First-principles data

Calculations on Pb<sub>2</sub>Mg<sub>2</sub>SSe<sub>3</sub> (P4mm) with GLLB-SC yield a m<sub>h</sub>* (harmonic average over directions) of 0.289 m₀.
Measurements on Li2S (Pnma) find a bulk modulus of 137 GPa (anti-PbCl2 type). With PBEsol, we obtain for lithium sulfide (Li<sub>2</sub>S) (Pnma) a K<sub>0</sub> of 44 GPa.
Calculations on CH<sub>3</sub>Cl<sub>3</sub>Sn (Pnma) (shear strain of +1.2% between the [001] and [010] directions) with PET-MAD-S 1.6+D3(BJ) (machine-learned potential) yield a ΔE vs. the undeformed cell of 0.013 meV atom⁻¹ and a shear stress component of 0.038 GPa.
Calculations on Cu<sub>4</sub>Zn<sub>2</sub>SiGeS<sub>8</sub> (C2) (uniaxially strained by +1% along [010]) with MACE-MPA-0 (machine-learned potential) yield a volume of 18.8 A^3/atom.
Calculations on B<sub>2</sub>Al<sub>3</sub>N<sub>4</sub>P (I-4m2) with PBEsol yield a volume of 9.8 A^3/atom.
With SCAN, we obtain for Ba<sub>3</sub>PbO<sub>4</sub> (Amm2) a 50th-percentile optical transition energy of 6.552 eV.
Calculations on Ag2ClI (P3m1) with GFN1-xTB (tight binding) yield a Debye temperature Θ<sub>D</sub> from the average sound velocity of 126.9 K.
Calculations on Sr<sub>2</sub>CuAuO<sub>4</sub> (C2/m) with MS-PBEl (remark: doubtful) yield a m<sub>h</sub>* (harmonic average over directions) of 2.095 m₀.
With PBEsol+DMFT, we obtain for CoNiAg<sub>2</sub> (P-6m2) a theoretical band gap of 0.00 eV.
With r²SCAN, we obtain for Rh<sub>5</sub>GaAs (P4/mmm) a theoretical band gap of 0.00 eV.
Calculations on an atomically thin sheet of niobium disulfide (NbS<sub>2</sub>) with r²SCAN yield an E<sub>vac</sub> − E<sub>F</sub> of 5.40 eV.
Calculations on AgCu2Ga5 (Cm) with PET-OMat-S (machine-learned potential) yield a volume of 16.4 A^3/atom.